DFT (PBEsol) predicts that Mg5Rh6Cu (Immm) has a formation energy per atom of -0.28 eV atom⁻¹.
r2SCAN meta-GGA gives Y₂MnSe₃S (R3̄m, No. 166) (remark: doubtful: it includes the strain energy of another functional's geometry) a formation energy per atom of -1.88 eV atom⁻¹.
r2SCAN meta-GGA gives Sc₄PdNi₂Zn (R3̄m, No. 166) a formation energy per atom of -0.56 eV atom⁻¹.
SevenNet-l3i5 (machine-learned potential) predicts that dimolybdenum carbide (I4/mcm, No. 140) has a formation energy per atom of 0.08 eV atom⁻¹. Experimentally, Mo2C (β, hexagonal, P63/mmc) has a formation enthalpy of -46 kJ/mol (298 K).